Q: What does G0W0@ωB97X-D3(BJ)//ωB97X-D3(BJ) give for gaseous TiCl3(O2CH) (name: trichloro(formato)titanium) (remark: not checked against measurements)?
A: The EB of occupied level 7 (numbered from the HOMO, degenerate levels grouped) is 13.1 eV, the EB of occupied level 8 (numbered from the HOMO, degenerate levels grouped) is 13.4 eV, the EB of occupied level 9 (numbered from the HOMO, degenerate levels grouped) is 13.5 eV, the EB of occupied level 10 (numbered from the HOMO, degenerate levels grouped) is 14.0 eV, the EB of occupied level 11 (numbered from the HOMO, degenerate levels grouped) is 16.7 eV and the EB of occupied level 12 (numbered from the HOMO, degenerate levels grouped) is 17.5 eV.

Task: estimate the transition-state theory with Eckart tunneling on ωB97M-V//ωB97X-D3(BJ) result for the gas-phase protolysis Ti(CH3)2Cp2 + CH3OH → Ti(CH3O)(CH3)2Cp + CpH (remark: this method missed its lab check on rates; part of the path wasn't followed, so the barrier may be higher).
Answer: log10 per-collision reaction probability (HPL, 100 °C) -16.2, log10 per-collision reaction probability (HPL, 200 °C) -13.9, log10 per-collision reaction probability (HPL, 300 °C) -12.4 and log10 per-collision reaction probability (HPL, 400 °C) -11.3

Task: estimate the DFT-HSE06 result for Cu on Ga's site next to Sn on Ga's site in zinc-blende GaAs (F-43m) (in its lowest form at each charge).
Answer: relaxation volume (charge state -1, electron reservoir at the VBM) 6.2 Å³, relaxation volume at charge -1, Fermi level at the bottom of the conduction band -12.6 Å³, minimum dE_f/dε over defect orientations for biaxial tensile strain in the (001) plane, q = -1, EF at the VBM -33 meV/%, largest (most positive) strain derivative of the formation energy among defect orientations, (001) biaxial tension, charge state -1, Fermi level at the valence band maximum -30 meV/%, strain derivative of the defect formation energy for uniaxial stress along [110] (tensile strain positive), charge state -1, EF at the VBM, minimum over defect orientations -17 meV/% and maximum strain derivative of the defect formation energy over orientations, uniaxial tension along [110], charge state -1, Fermi level at the VBM -15 meV/%

Task: estimate the HISS result for substitutional As on the Ge site in argutite (GeO2) (net spin moment: 1 μB for charge 0, 0 μB for charge -1) (remark: one charge is never the lowest (negative U)).
Answer: mass-weighted atomic displacement between the relaxed 0 and -1 charge states 1.37 amu^½ Å and largest shift in atomic position between the relaxed 0 and -1 charge states 0.12 Å

Task: estimate the r2SCAN-D4/SMD//B3LYP-D4 result for the aqueous cleavage of the Si-H bond of Si(OH)-H on an edge of a ten-atom cage cut from silicon and capped with H, as on a (100) face (a cluster model of silicon) by water (helped by NH3) (associative pathway, 3 additional explicit waters, etchant concentration 1 mol/L) (remark: this method missed its lab check; rough, as its top isn't a saddle).
Answer: Gibbs energy of activation at 25 °C taken as the largest increase from the reactants or any preceding minimum 68.7 kJ mol⁻¹ and base-10 logarithm of the per-bond Eyring rate in s⁻¹ at 25 °C and an etchant concentration of 1 mol L⁻¹ 0.8

Q: What does r2SCAN+rVV10 give for the reaction MoO2Cl* → MoO2* + Cl* (further dissociation; following MoO2Cl2 → MoO2Cl* + Cl*; the grafted Mo is bonded to one Si of the surface) on bare p(2×2) reconstruction of Si(100), dimers buckled (slab model with a 1.18 nm² lateral cell) (remark: its electronic state is in doubt; other bonds change too; the saddle covers only part of the step)?
A: The d(Cl–Si) at the TS (bond formed) is 2.59 Å, the d(Mo–Si) at the TS (bond formed) is 4.57 Å, the d(Mo–Cl) at the TS (bond cleaved) is 2.64 Å and the lower bound on the imaginary vibrational wavenumber of the transition state is 126 cm⁻¹.

Task: estimate the optB88-vdW//rev-vdW-DF2 result for the reaction Ti(N(CH3)2)3(Cp)* → Ti(CH3NCH2)(N(CH3)2)2(Cp)* + H* on Si/Ti-terminated C54-TiSi2(131) (axes a < b < c) (remark: the same calculation in rev-vdW-DF2 missed its lab check; the barrier may be too low, as DFT didn't follow the whole path).
Answer: saddle-point energy with respect to the gaseous reactant -1.07 eV

Q: What does PBE0-D3(BJ)/SMD//B3LYP-D4 give for scission of the boron–oxygen bond of BF2-OSi(OH)3, a cluster model of borosilicate glass, by HF plus HCl in water (3 additional explicit water molecules, 1 M preassociated etchant, associative pathway) (remark: this method missed its lab check; rough, as its top isn't a saddle)?
A: The Gibbs energy of activation at 25 °C taken as the largest increase from the reactants or any preceding minimum is 68.9 kJ mol⁻¹ and the lg(k/s⁻¹) per bond from Eyring theory at 25 °C and c(preassociated etchant) = 1 mol/L is 0.7.